First-principles data

amorphous Ga-Zn oxide (Ga:Zn = 1:1), Ga atom (neighbours O at 1.81, 1.87 and 1.92 Å; nearest metal Zn at 2.79 Å; 2.84 Å from the defect) with the most spin in its sphere at an O vacancy holding one H (charge 0; as H on metal; the missing O was bonded to 2 Ga and 1 Zn; nearest metals Zn at 1.8 Å, Ga at 1.9 Å, Zn at 2.5 Å, Ga at 2.8 Å and Ga at 3.3 Å) by LAK on r²SCAN geometries (remark: a learned potential made the glass; this form is never the stable one in HSE06) → local s spin magnetization inside the PAW sphere 0.140 electrons, on-site p spin magnetisation within the PAW radius 0.119 electrons, on-site d spin population (PAW sphere) 0.002 electrons
a-InGaZnO4 at a low density of 5.24 g/cm³, Zn atom (neighbours O at 1.81, 1.83 and 2.02 Å; nearest metal Ga at 3.02 Å; 2.45 Å from the defect) at an O vacancy (charge +1; the missing O was bonded to 1 Ga and 3 Zn; nearest metals Ga at 1.8 Å, Zn at 2.5 Å, Zn at 2.5 Å, Zn at 2.7 Å and Zn at 3.7 Å) by DFT-r2SCAN (remark: a learned potential made the glass; this form is never the stable one in HSE06) → local s spin magnetization inside the PAW sphere -0.001 electrons, on-site p spin magnetisation within the PAW radius 0.004 electrons, on-site d spin population (PAW sphere) 0.011 electrons
amorphous oxide of Ga and Zn in the atomic ratio 2:1, Zn atom (neighbours O at 1.96, 1.98, 1.98, 2.02 and 2.36 Å; nearest metal Ga at 3.07 Å; 2.06 Å from the defect) at an O vacancy holding one H (charge 0; as H on metal; the missing O was bonded to 2 Ga and 1 Zn; nearest metals Ga at 1.6 Å, Ga at 1.8 Å, Zn at 2.1 Å, Ga at 3.2 Å and Ga at 3.3 Å) by LAK on r²SCAN geometries (remark: a learned potential made the glass; this form is never the stable one in HSE06) → local s spin magnetization inside the PAW sphere -0.001 electrons, on-site p spin magnetisation within the PAW radius -0.001 electrons, on-site d spin population (PAW sphere) 0.001 electrons
amorphous mixed oxide of indium, gallium and zinc in the atomic proportions 4:2:3, In atom (neighbours O at 2.05, 2.08, 2.11, 2.20 and 2.22 Å; H at 2.18 Å; nearest metal Ga at 3.23 Å; 2.18 Å from the defect) at interstitial H (charge 0; as H on metal; nearest metals In at 2.0 Å, In at 2.2 Å, Ga at 2.3 Å, In at 2.5 Å and In at 3.3 Å) by LAK on r²SCAN geometries (remark: a learned potential made the glass; this form is never the stable one in HSE06) → local s spin magnetization inside the PAW sphere -0.006 electrons, on-site p spin magnetisation within the PAW radius -0.008 electrons, on-site d spin population (PAW sphere) 0.001 electrons